Calculated properties

HSE06 hybrid DFT predicts that the Ba-Nb pair (Ba_Hf–Nb_Hf) in monoclinic hafnia [P21/c] (lowest-energy configuration for each charge state) (remark: not checked against measurements) has a relaxation volume (charge -2, Fermi level at the valence band top) of 17.2 Å³ and a relaxation volume (charge -2, Fermi level at the conduction band bottom) of 17.1 Å³.
r2SCAN+rVV10 predicts that Sc:HfO2 in the antipolar Pbca phase, 6.25 cation% Sc, with compensating V_O on 1.56% of O sites (polar-phase (001) in-plane lattice, ε∥ = +3%, this phase in its lowest-energy epitaxial orientation, single quasirandom Hf30Sc2O63 supercell) has an effective coordination number of Sc of 6.2, a mean bond length of Sc of 2.166 Å, an effective coordination number of Hf of 6.7, a mean bond length of Hf of 2.149 Å, an effective coordination number of O of 3.4 and a mean bond length of O of 2.148 Å.
r2SCAN+rVV10 predicts that the reaction Ca-O + NH3 → Ca-NH2 + H-O of one molecule with one Ca-O bond in CaMgSi2O6 with an amorphous structure (at one 2.44 Å bond picked as typical, with the attacked Ca bonded to 5 O, and the leaving O to 1 Si, 1 Mg and 2 Ca at angles of 90°, 95° and 123° to the bond, in the product) (remark: a learned potential made the glass; other bonds change too) has a distance from the attacked Ca to the leaving O of 3.71 Å, a distance from the attacked Ca to the molecule's N of 2.59 Å, a distance from the molecule's N to the transferred H of 5.14 Å and a distance from the leaving O to the transferred H of 1.09 Å.
LAK on r2SCAN geometries predicts that Zn-doped Si3Ge (P-4m2, 2.08% of Si sites substituted, 7.5×10²⁰ cm⁻³) (long-range-ordered alloy, q = 0 dopant with periodic images, nearest neighbors 2 Si and 2 Ge, r2SCAN lattice of the undoped host, site point group mm2, no SOC) (remark: not checked against measurements; another form is close in energy, and other methods may prefer it; its carriers are neither clearly free nor bound; the valence band edge is ill-defined) has a shift on doping of the lowest level into which the valence band edge splits (minority spin) of -0.515 eV, a spectral weight of the lowest level into which the valence band edge splits (minority spin) of 14 %, a shift on doping of the second-lowest level into which the valence band edge splits (minority spin) of 0.240 eV, a spectral weight of the second-lowest level into which the valence band edge splits (minority spin) of 43 %, a shift on doping of the third-lowest level into which the valence band edge splits (minority spin) of 0.418 eV and a spectral weight of the third-lowest level into which the valence band edge splits (minority spin) of 35 %.
LDA on r2SCAN+rVV10 geometries predicts that the 7-cation-layer free-standing (0001) slab of hexagonal wurtzite ZnO (P63mc) (2 H⁺ on the negative surface balanced by as many OH⁻ on the positive surface, adsorbed in a 36 Å² (2×2) cell) (remark: not checked against measurements; sensitive to the arrangement of H) has a vacuum level at the polarization's positive face minus that at its negative face of -0.38 eV.
LAK on r2SCAN geometries gives an In atom (neighbours O at 2.11, 2.12, 2.13, 2.14 and 2.21 Å; nearest metal In at 3.09 Å; 5.58 Å from the defect) at an O vacancy holding one H (charge 0; as H on metal; the missing O was bonded to 1 Ga and 2 Zn; nearest metals Zn at 1.6 Å, Zn at 2.0 Å, Ga at 2.3 Å, In at 3.1 Å and Ga at 3.4 Å) in amorphous In-Ga-Zn oxide (In:Ga:Zn = 5:1:3) (remark: a learned potential made the glass; it may ionize in a larger cell; this form is never the stable one in HSE06) a net s spin on the atom (in its PAW sphere) of 0.009 electrons, a net p spin on the atom (in its PAW sphere) of 0.013 electrons and a net d spin on the atom (in its PAW sphere) of 0.011 electrons.
r2SCAN+rVV10//rev-vdW-DF2 predicts that the loss of one F atom from adsorbed MoO2F2 to the Mo(110) surface, leaving MoO2F* and F*, at a CO precoverage of 10.7 per nm² (in-plane cell area 1.12 nm²) (remark: the same calculation in rev-vdW-DF2 missed its lab check on clean surfaces' barriers; the barrier may be too high, as the path starts above the reactants' lowest state; the layer rearranges into a higher form than its reference, and a lower one may exist) has an activation barrier from the adsorbed reactant of 1.53 eV and an energy of the transition state less that on the clean surface, both relative to the gas of 2.45 eV.
r2SCAN on HSE06 geometries predicts that Ti in an interstitial position in Ge (germanium) (at the measured lattice, charge +2, spin 1, about C3v symmetry, nucleus: Ti with 10 Ge at 2.57 to 2.93 Å, part of the defect and with the most spin) (remark: transition-metal guests' couplings missed their lab check; a mean over unlike nuclei or directions; the orbital term is left out, and may be large; in a test radical the isotropic part was over 25% off the all-electron value) has an axial ⁴⁷Ti hyperfine coupling b (A∥ = a + 2b) of 1.99 MHz.
rev-vdW-DF2 predicts that the reaction Ni(acac)2* → Ni(acac)* + acac* on Al/Ni-terminated NiAl(110) precovered with 4.9 C2H5 per nm² (1.64 nm² cell, acac: acetylacetonate) (remark: this method missed its lab check on clean surfaces' barriers; the layer rearranges into a higher form than its reference, and a lower one may exist; getting through the layer probably has a higher barrier; DFT didn't follow the whole path) has an activation barrier from the adsorbed reactant of 0.37 eV and an energy of the transition state relative to the gas-phase reactant of -0.38 eV.
RPBE//r2SCAN+rVV10 gives the ligand transfer F* + HfCl4 → Cl* + HfFCl3, which hands Cl to a top Li atom (originally bonded to 5 F) on LiF(100) slab (surface area of 1.18 nm² per cell) (remark: r2SCAN+rVV10 missed its lab check on barriers; no saddle was found) an activation barrier (from the adsorbed state) of 0.18 eV.
r2SCAN+rVV10 gives the band of the twist of CH2 bonded to three Ru (mixed with the antisymmetric Ru-C stretch of CH2 bonded to three Ru; one mode per cell) at the reacting site after the step Me* → CH2* + H* (earlier: Me is adsorbed alone) on Ru(0001) with no preadsorbed species (in-plane cell area of 1.0 nm²) (remark: not checked against measurements; the product may have lower forms) an infrared intensity (per cell, field normal to the surface) of 0.0 km/mol.
ωB97X-D3(BJ) predicts that the product complex of the gas-phase protolysis RhCl3 + HBr → RhBrCl2 + HCl (singlet) has a total Hirshfeld charge on the first reactant's atoms of 0.00 e.
LAK with a full core hole on r2SCAN geometries predicts that an O atom (neighbours In at 2.11 Å (which has 6 O), In at 2.14 Å (6 O), In at 2.18 Å (6 O), In at 2.43 Å (7 O), Zn at 2.49 Å (5 O)) in amorphous In-Ga-Zn-O (In:Ga:Zn = 3:1:2) (pristine, quenched model 6, 1 eV broadening, energies calibrated against the measured ZnO peak) (remark: not checked against measurements; a learned potential made the glass) has a peak cross-section of the O K-edge absorption (1st of 3 peaks) of 1.02 Mb, a peak cross-section of the O K-edge absorption (2nd of 3 peaks) of 0.87 Mb and a peak cross-section of the O K-edge absorption (3rd of 3 peaks) of 0.42 Mb.
DD-PBE0 on HSE06 geometries gives the Zn-Zr pair (Zn_Al–Zr_Al) in AlN (aluminum nitride) (charge -1, spin 1/2, about Cs symmetry, nucleus: Zr with 5 N at 1.99 to 2.70 Å, part of the defect and with the most spin) a net spin on the atom (in its Voronoi cell) of 0.625 electrons.
LAK on r2SCAN geometries predicts that an O atom (of a hydroxyl; neighbours Ga at 1.91 Å (which has 4 O), Zn at 2.06 Å (4 O), Zn at 2.15 Å (4 O); H at 0.980 Å; 0.98 Å from the defect) at interstitial H (charge -1; as a hydroxyl; nearest metals Ga at 2.4 Å, Zn at 2.4 Å, Zn at 2.5 Å, Zn at 2.6 Å and Zn at 2.7 Å) in Ga-Zn-O in the amorphous phase (Ga:Zn at. ratio 1:2) (remark: such values missed their lab check; a learned potential made the glass; metals trap two of the electrons, and in HSE06 such forms are almost never as stable as charge +1) has a quadrupole coupling C_Q of ¹⁷O of -5.70 MHz and a field-gradient asymmetry η of 0.74.
HISS + transition-state theory with a kT/h prefactor gives a vacant O site near the interface of orthorhombic-phase HfO2(100) on amorphous SiO2 (1.8 Å into the orthorhombic HfO2 from interface 2, total charge +1, reaction: H in the O vacancy → the vacancy + H on a nearby anion) (remark: one path at one site in one model; not checked against measurements) a log10 of the zero-point-corrected forward rate per second (at 125 °C) of -19.2, a log10 of the zero-point-corrected forward rate per second (at 400 °C) of -5.9, a log10 of the zero-point-corrected reverse rate per second (at 125 °C) of 0.8 and a log10 of the zero-point-corrected reverse rate per second (at 400 °C) of 6.0.
HSE06 hybrid DFT predicts that interstitial O near the interface of HfO2/SiO2 on Si(110) (0.7 Å into the amorphous SiO2 from interface 1, the upper (110) face of Si against SiO2, bonded to 2 Si at charge 0, bonded to 2 Si at charge -2) (remark: one site in one model; its rebonding leaves an atom further out short of a bond; its depth differs with its charge) has a net spin moment (charge state -2) of 0.00 μB, a length of the O atom's shortest bond, to Si (charge state -2) of 1.703 Å and an intrinsic atomic orbital (IAO) charge of the O atom (charge state -2) of -0.97 e.
LAK with a full core hole on r2SCAN geometries predicts that an O atom (neighbours Zn at 1.95 Å (which has 4 O), Zn at 1.97 Å (4 O), Zn at 1.99 Å (4 O), Zn at 2.01 Å (4 O); 2.16 Å from the defect) at an O vacancy (charge +2; the missing O was bonded to 4 Zn; nearest metals Zn at 2.1 Å, Zn at 2.4 Å, Zn at 2.5 Å, Zn at 2.5 Å and Zn at 3.0 Å) in Ga-Zn-O in the amorphous phase (Ga:Zn at. ratio 1:5) (remark: such values missed their lab check; a learned potential made the glass) has a shift of the onset of the O K-edge absorption (relative to the same atom without the defect) of 0.05 eV and a shift of the centroid of the O K-edge absorption (relative to the same atom without the defect) of -0.30 eV.
RPBE gives an isolated Ru adatom on 2 ML of pseudomorphic Zn on Cu(100) (remark: not checked against measurements; the search for paths was incomplete; a lower site may have been missed; the adatom is metastable, as it's lower once it enters or rearranges the surface; it may sink or react before it hops; the adatom is partly embedded, or the surface buckles under it; the added element's arrangement is assumed) a hopping diffusion barrier in the second easiest direction of 0.505 eV and a barrier for exchange with a surface atom of 0.068 eV.
r2SCAN+rVV10 gives the etch step (*N)2SiF2 + HF(g) → (*N)SiF3 + *NH (HF breaking the Si-N back bond, with a neighbouring group of the surface as the proton's relay; once the site has reacted with 1 HF) on amorphous Si3N4 surface terminated with 4.3 NH2 and 4.3 NH per nm² (Si site with initial bond lengths Si-F 1.59, 1.61 Å and Si-N 1.73, 1.75 Å, breaking the 1.73 Å bond, 1.16 nm² cell) (remark: not checked against measurements; its edge-sharing tetrahedra may be unusually reactive; one patch of a glass that a learned potential made; one site of one small amorphous model; the surface is metastable, as it has a lower form) a reaction energy (from the separated reactants to the product) of -0.26 eV.
HISS gives N_O defect near the interface between amorphous Al2O3 and the amorphous InGaZnO4 beneath it (distance to interface 2 = 0.4 Å, in a-Al2O3, nearest neighbors 2 × Al, 2 × In) (remark: one site in one model; includes a wider rearrangement of the stack; the same calculation in HSE06 missed its lab check) a transition level above valence band of amorphous InGaZnO4 (+2/-1) of 2.59 eV.
HSE06 hybrid DFT predicts that an O vacancy near the Al2O3/Ga-terminated GaAs(001) interface (4.7 Å into the amorphous Al2O3 from interface 2, the lower cation-terminated (001) face of GaAs against Al2O3, at a site bonded to 4 Al) (remark: one site in one model; shallow levels aren't counted; includes a wider rearrangement of the stack; a lower structure may be missing) has a stable charge with the Fermi level at the VBM of GaAs of 2 e and a stable charge with the Fermi level at the CBM of GaAs of 0.00 e.
r2SCAN+rVV10//rev-vdW-DF2 predicts that splitting of chemisorbed CHCHCHCHC into adsorbed CCHCHCHC and a hydrogen adatom on Si-terminated Mo5Si3(110) (remark: not checked against measurements) has a reaction energy (each species adsorbed separately) of -0.46 eV.
ωB97X-D3(BJ) gives the reactant complex of the gas-phase ligand exchange Pt(acac)2 + AlI3 → Pt(acac)I + Al(acac)I2 (singlet; acac: acetylacetonate) a Al-O distance (bond that the reaction forms) of 1.88 Å and a Al-O Mayer bond order (bond that the reaction forms) of 0.62.
RPBE//r2SCAN+rVV10 gives the ligand transfer O* + PCl3 → O-PCl2* + Cl*, which hands Cl to a top Ti atom (originally bonded to 5 O) on (110)-oriented rutile TiO2 with a bare surface (surface area of 1.15 nm² per cell) (remark: not checked against measurements; its electronic state is in doubt; sensitive to the slab's thickness; the surface has already gained unpaired spins) an adsorption energy before reaction (negative if bound) of 1.27 eV.
r2SCAN meta-GGA gives Zr at the Ir/TaN coincidence phase boundary, (111) plane of Ir against the Ta-terminated (0001) plane of WC-type TaN (substituting on the most open Ir site, one solute atom per 1.02 nm², matched at 16:13 surface cells, rotated by 13.9°, TaN strained by 2.7% and 2.7%) (remark: not checked against measurements; an idealized interface, with no sites tried inside the TaN) a segregation energy from a substitutional site in bulk Ir (negative if bound) of 1.47 eV.
HSE06 hybrid DFT gives a Rh-on-Mg substitution in MgO (magnesium oxide) (charge -1, spin 1, about Oh symmetry, nucleus: Rh with 6 O at 2.28 Å, part of the defect and with the most spin) a net spin on the atom (in its Voronoi cell) of 1.644 electrons, a net s spin on the atom (in its PAW sphere) of 0.001 electrons, a net p spin on the atom (in its PAW sphere) of -0.002 electrons and a net d spin on the atom (in its PAW sphere) of 1.630 electrons.
r2SCAN-D4/SMD//B3LYP-D4 gives OH⁻-induced splitting of Ge(OGeH3)2(OH)-OGeH3 (GeO2 model cluster) at its Ge–O bond under aqueous conditions (plus 3 explicit H2O, etchant conc. 1 M, proceeding associatively) (remark: this method missed its lab check; the change with temperature is unreliable) a log10 of the Eyring rate per bond in s⁻¹ (80 °C, 1 mol/L of etchant) of 7.0.
rev-vdW-DF2//r2SCAN+rVV10 predicts that the reaction PH2C(CH3)3(g) → PH2* + C(CH3)3* (dissociative adsorption; PH2 goes to the Si rest atom and C(CH3)3 to the Si adatom) at an adatom and the nearest rest atom (bare Si and bare Si) on clean Si(111) 2×2 surface with Si adatoms (A = 1.54 nm² per surface cell) (remark: not checked against measurements) has a reaction energy (from the separated reactants to the product) of -2.25 eV.
PBEsol on rescaled r2SCAN geometries predicts that a freestanding [110]-oriented nanowire, 0.42 nm in diameter, of TaN (tantalum nitride) [Fm-3m] (one 4-atom Ta2N2 unit per period, alternative magnetic configuration with atomic moments totaling 0.47 μB, the largest 0.23 μB) has a relative energy per 4-atom cell (above its spin state with moments of up to 0.31 μB that sum to 0.66 μB) of 0.009 eV.
transition-state theory with Eckart tunneling on ωB97M-V//ωB97X-D3(BJ) predicts that the gas-phase protolysis NbH3Cp2 + CH3OH → NbH2(CH3O)Cp2 + H2 (remark: this method missed its lab check on rates) has a log10 of the reaction probability per collision (100 °C, high-pressure limit) of -26.4, a log10 of the reaction probability per collision (200 °C, high-pressure limit) of -21.9, a log10 of the reaction probability per collision (300 °C, high-pressure limit) of -18.9 and a log10 of the reaction probability per collision (400 °C, high-pressure limit) of -16.8.
r2SCAN+rVV10 on rev-vdW-DF2 geometries predicts that an ordered monolayer of the carboxylic acid C13H23F3O2 (R-COOH → RCOO* + ½ H2, R = 12,12,12-trifluorododecyl) on bare (111)-oriented platinum surface (remark: this kind of calculation missed its lab check) has a packing density with the lowest energy per molecule (out of 3.75, 4.28 and 5) of 4.28 molecules/nm².